Calculated properties

With r2SCAN+rVV10, we obtain for BaGa2Te4 (P4/nbm) a Ba 5p electron count per atom (filled states) of 6.0, an occupied Ba 5p band centre relative to the VBM of -12.95 eV, a Ga 4s electron count per atom (filled states) of 1.1, an occupied Ga 4s band centre relative to the VBM of -6.47 eV, a Ga 4p electron count per atom (filled states) of 1.9 and a Te 5s electron count per atom (filled states) of 1.7.
With r2SCAN+rVV10, we obtain for tetragonal Ce4O4I3Br (#99) an I 5p electron count per atom (filled states) of 5.3, an occupied I 5p band centre relative to the VBM of -3.76 eV, a Br 4p electron count per atom (filled states) of 5.4 and an occupied Br 4p band centre relative to the VBM of -4.39 eV.
Calculations on orthorhombic Sc4PtGa3 (#25) with r²SCAN yield a Sc 3d electron count per atom (filled states) of 1.8, an occupied Sc 3d band center relative to the Fermi level of -1.79 eV, a Pt 5d electron count per atom (filled states) of 8.9, an occupied Pt 5d band center relative to the Fermi level of -3.76 eV, a Ga 4s electron count per atom (filled states) of 1.2 and an occupied Ga 4s band center relative to the Fermi level of -6.56 eV.
Calculations on rhombohedral Ba6RhAgAu2 (#146) with r²SCAN yield an Au 5d electron count per atom (filled states) of 9.9 and an occupied Au 5d band center relative to the Fermi level of -4.72 eV.
With r²SCAN, we obtain for trigonal Ni2IrZn6 (#164) a Ni 3d electron count per atom (filled states) of 9.1, an occupied Ni 3d band center relative to the Fermi level of -1.77 eV, an Ir 5d electron count per atom (filled states) of 8.6, an occupied Ir 5d band center relative to the Fermi level of -2.73 eV, a Zn 3d electron count per atom (filled states) of 10 and an occupied Zn 3d band center relative to the Fermi level of -7.73 eV.
With r²SCAN, we obtain for orthorhombic Ta12Sn3Sb (#47) a Ta 5d electron count per atom (filled states) of 4.1, an occupied Ta 5d band center relative to the Fermi level of -1.91 eV, a Sn 5s electron count per atom (filled states) of 1.2, an occupied Sn 5s band center relative to the Fermi level of -8.62 eV, a Sn 5p electron count per atom (filled states) of 3.0 and an occupied Sn 5p band center relative to the Fermi level of -3.56 eV.
With r²SCAN, we obtain for orthorhombic Ca6Ag5 (#71) an Ag 4d electron count per atom (filled states) of 9.9 and an occupied Ag 4d band center relative to the Fermi level of -5.09 eV.
Calculations on tetragonal Zr2Ti5NbCo2 (#127) with r²SCAN yield a Zr 4d electron count per atom (filled states) of 3.2, an occupied Zr 4d band center relative to the Fermi level of -1.46 eV, a Ti 3d electron count per atom (filled states) of 2.9, an occupied Ti 3d band center relative to the Fermi level of -1.54 eV, a Nb 4d electron count per atom (filled states) of 4.6 and an occupied Nb 4d band center relative to the Fermi level of -1.45 eV.
Calculations on orthorhombic Ba3TaAs4 (#62) with r2SCAN+rVV10 yield an As 4p electron count per atom (filled states) of 4.3 and an occupied As 4p band center relative to the Fermi level of -2.12 eV.
Calculations on triclinic Li3V5O10 (#2) with r2SCAN+U yield a V 3d electron count per atom (filled states) of 3.1, an occupied V 3d band centre relative to the VBM of -3.10 eV, an O 2p electron count per atom (filled states) of 5.0 and an occupied O 2p band centre relative to the VBM of -4.37 eV.
With r²SCAN, we obtain for K3Mo2O6F3 (P63/mmc) a K 3p electron count per atom (filled states) of 6.0, an occupied K 3p band centre relative to the VBM of -10.83 eV, a Mo 4d electron count per atom (filled states) of 3.4, an occupied Mo 4d band centre relative to the VBM of -3.44 eV, an O 2p electron count per atom (filled states) of 4.7 and an occupied O 2p band centre relative to the VBM of -1.51 eV.
With r²SCAN, we obtain for tetragonal Ta4BP (#124) a Ta 5d electron count per atom (filled states) of 4.0, an occupied Ta 5d band center relative to the Fermi level of -2.91 eV, a B 2p electron count per atom (filled states) of 2.6, an occupied B 2p band center relative to the Fermi level of -3.89 eV, a P 3p electron count per atom (filled states) of 3.4 and an occupied P 3p band center relative to the Fermi level of -5.84 eV.
With r²SCAN, we obtain for rhombohedral Ca2NF (#166) a N 2p electron count per atom (filled states) of 4.9, an occupied N 2p band centre relative to the VBM of -0.50 eV, a F 2p electron count per atom (filled states) of 5.8 and an occupied F 2p band centre relative to the VBM of -6.28 eV.
Calculations on Nb2Pd8Pt (C2/m) with r²SCAN yield a Nb 4d electron count per atom (filled states) of 4.0, an occupied Nb 4d band center relative to the Fermi level of -3.16 eV, a Pd 4d electron count per atom (filled states) of 9.2, an occupied Pd 4d band center relative to the Fermi level of -3.09 eV, a Pt 5d electron count per atom (filled states) of 8.9 and an occupied Pt 5d band center relative to the Fermi level of -3.76 eV.
With r²SCAN, we obtain for orthorhombic Ca2Au3Al4Ge2 (#65) a Ge 4p electron count per atom (filled states) of 3.3 and an occupied Ge 4p band center relative to the Fermi level of -3.09 eV.
With r2SCAN+rVV10, we obtain for orthorhombic Y3AsSe6 (#36) an Y 4d electron count per atom (filled states) of 1.8, an As 4s electron count per atom (filled states) of 1.9, an occupied As 4s band centre relative to the VBM of -10.24 eV, an As 4p electron count per atom (filled states) of 2.7, a Se 4p electron count per atom (filled states) of 4.6 and an occupied Se 4p band centre relative to the VBM of -2.19 eV.